orthorhombic Ga₃RbS₅ (I2₁2₁2₁, no. 24) was studied in r2SCAN, where its calculated smallest valence-to-conduction band separation at the same k-point equals 2.59 eV.